DFT (PBEsol) run on TiCr3Ge2C2 (space group P3m1) finished: ρ = 6.83 g cm⁻³, energy relative to the most stable decomposition products = 4 meV per atom, D(EF) = 0.58 per eV per atom
r2SCAN meta-GGA run on LuPt3B (space group P4mm) finished: ρ = 16.53 g cm⁻³, energy relative to the most stable decomposition products = -10 meV per atom, cohesive energy of the solid = 6.49 eV per atom, D(EF) = 0.16 per eV per atom
r2SCAN meta-GGA run on Ti6ZnSb (space group Pm-3) finished: ρ = 5.79 g cm⁻³, energy relative to the most stable decomposition products = 26 meV per atom, cohesive energy of the solid = 4.28 eV per atom, D(EF) = 0.94 per eV per atom
r2SCAN meta-GGA run on Ba2Sn3O8 (space group C2/m) finished: ρ = 5.98 g cm⁻³, energy relative to the most stable decomposition products = 46 meV per atom, cohesive energy of the solid = 5.09 eV per atom
r2SCAN meta-GGA run on Ni3Si (space group I-4) finished: ρ = 7.79 g cm⁻³, energy relative to the most stable decomposition products = 80 meV per atom, cohesive energy of the solid = 5.01 eV per atom, D(EF) = 0.62 per eV per atom [measured: Ni3Si (cubic, Pm-3m): density 7.87 g/cm³ (calculated from X-ray lattice constants)]
r2SCAN meta-GGA run on Cs10Mo6N15 (space group R-3c) finished: ρ = 4.90 g cm⁻³, energy relative to the most stable decomposition products = -61 meV per atom, cohesive energy of the solid = 4.23 eV per atom, D(EF) = 0.20 per eV per atom
r2SCAN+rVV10 run on SrSm2Se4 (space group I-42d) finished: ρ = 6.55 g cm⁻³, energy relative to the most stable decomposition products = 9 meV per atom
r2SCAN meta-GGA run on Bi6SbO12 (space group R-3) finished: ρ = 8.98 g cm⁻³, energy relative to the most stable decomposition products = 56 meV per atom, cohesive energy of the solid = 3.93 eV per atom, D(EF) = 0.49 per eV per atom
r2SCAN meta-GGA run on ScHf3Si4 (space group Pm) finished: ρ = 8.40 g cm⁻³, energy relative to the most stable decomposition products = 12 meV per atom, cohesive energy of the solid = 6.10 eV per atom, D(EF) = 0.41 per eV per atom
r2SCAN meta-GGA run on Ag2SiS3 (space group P21/c) finished: ρ = 4.38 g cm⁻³, energy relative to the most stable decomposition products = 3 meV per atom, cohesive energy of the solid = 3.68 eV per atom [measured: density 4.3988 g/cm³ (monoclinic, calculated from X-ray cell)]
B3LYP run on Si28C3N (space group I-43m) finished: ρ = 2.45 g cm⁻³, energy relative to the most stable decomposition products = 332 meV per atom
r2SCAN meta-GGA run on La3RuGe3 (space group Cmcm) finished: ρ = 7.28 g cm⁻³, energy relative to the most stable decomposition products = 110 meV per atom, cohesive energy of the solid = 5.02 eV per atom, D(EF) = 0.64 per eV per atom
r2SCAN meta-GGA run on alpha-zinc phosphate (space group C2/c) finished: ρ = 3.83 g cm⁻³, energy relative to the most stable decomposition products = -20 meV per atom, cohesive energy of the solid = 4.74 eV per atom [measured: density 3.83 g/cm³ (monoclinic)]
r2SCAN meta-GGA run on GdTe (space group Fm-3m) finished: ρ = 7.84 g cm⁻³, cohesive energy of the solid = 4.71 eV per atom, D(EF) = 0.649 per eV per atom
r2SCAN meta-GGA run on Y24AgAl7O48 (space group Cm), no spin finished: ρ = 5.06 g cm⁻³, cohesive energy of the solid = 6.91 eV per atom
r2SCAN meta-GGA run on Pd2Au (space group C2/c) finished: ρ = 14.32 g cm⁻³, energy relative to the most stable decomposition products = 38 meV per atom, cohesive energy of the solid = 3.91 eV per atom, D(EF) = 1.33 per eV per atom
r2SCAN meta-GGA run on Zn3P2S8 (space group I-4m2) finished: ρ = 2.90 g cm⁻³, energy relative to the most stable decomposition products = 115 meV per atom, cohesive energy of the solid = 3.15 eV per atom
r2SCAN meta-GGA run on Fe5AlSi4 (space group R-3m) finished: ρ = 6.74 g cm⁻³, energy relative to the most stable decomposition products = 1 meV per atom, cohesive energy of the solid = 4.86 eV per atom, D(EF) = 0.16 per eV per atom
r2SCAN meta-GGA run on CaNi27Si26 (space group Pm-3m) finished: ρ = 6.46 g cm⁻³, cohesive energy of the solid = 4.84 eV per atom, D(EF) = 0.239 per eV per atom
r2SCAN meta-GGA run on magnesium peroxide (space group Pa-3) finished: ρ = 3.31 g cm⁻³, energy relative to the most stable decomposition products = 121 meV per atom, cohesive energy of the solid = 4.33 eV per atom [measured: density 3.3 g/cm³, cohesive energy 303.6 kcal/mol (single crystal, atomization enthalpy at 298.15 K)]
r2SCAN meta-GGA run on ScPtZn2 (space group Pmmn) finished: ρ = 9.88 g cm⁻³, energy relative to the most stable decomposition products = 24 meV per atom, cohesive energy of the solid = 3.92 eV per atom, D(EF) = 0.39 per eV per atom
r2SCAN+rVV10 run on ThSc3P4 (space group Cmmm) finished: ρ = 4.98 g cm⁻³, energy relative to the most stable decomposition products = 32 meV per atom, cohesive energy of the solid = 5.83 eV per atom, D(EF) = 0.22 per eV per atom
r2SCAN meta-GGA run on Zr2Fe3Al (space group P63/mmc) finished: ρ = 6.83 g cm⁻³, energy relative to the most stable decomposition products = -8 meV per atom, cohesive energy of the solid = 5.14 eV per atom, D(EF) = 0.57 per eV per atom
r2SCAN meta-GGA run on ZrTaC (space group C2/m) finished: ρ = 10.24 g cm⁻³, energy relative to the most stable decomposition products = 70 meV per atom, cohesive energy of the solid = 7.72 eV per atom, D(EF) = 0.58 per eV per atom
r2SCAN meta-GGA run on YbPdH3 (space group Pm-3m) finished: ρ = 9.35 g cm⁻³, energy relative to the most stable decomposition products = 13 meV per atom, cohesive energy of the solid = 3.20 eV per atom, D(EF) = 0.30 per eV per atom
DFT (PBEsol) run on W7Mo24Pt (space group Fm-3m) finished: ρ = 12.75 g cm⁻³, energy relative to the most stable decomposition products = 35 meV per atom, D(EF) = 0.73 per eV per atom
r2SCAN+rVV10 run on CeNiSi2 (space group Cmcm) finished: ρ = 6.28 g cm⁻³, energy relative to the most stable decomposition products = -43 meV per atom, cohesive energy of the solid = 5.57 eV per atom, D(EF) = 0.86 per eV per atom [measured: density 6.12 g/cm³ (CeNiSi2 type, X-ray density, X-ray diffraction)]
r2SCAN+rVV10 run on Mg4CdTe5 (space group I-4) finished: ρ = 4.19 g cm⁻³, energy relative to the most stable decomposition products = 2 meV per atom, cohesive energy of the solid = 3.04 eV per atom
r2SCAN+D4 run on ZrGeTe4 (space group Cmc21) finished: ρ = 6.14 g cm⁻³, energy relative to the most stable decomposition products = -28 meV per atom
r2SCAN meta-GGA run on DyRhBi (space group P-62m) finished: ρ = 11.88 g cm⁻³, energy relative to the most stable decomposition products = 21 meV per atom, D(EF) = 0.50 per eV per atom
r2SCAN meta-GGA run on Os2Pt (space group Cmcm) finished: ρ = 22.03 g cm⁻³, energy relative to the most stable decomposition products = 126 meV per atom, cohesive energy of the solid = 7.18 eV per atom, D(EF) = 0.78 per eV per atom
r2SCAN meta-GGA run on HoTcAl (space group Imma) finished: ρ = 8.68 g cm⁻³, energy relative to the most stable decomposition products = -3 meV per atom, D(EF) = 0.63 per eV per atom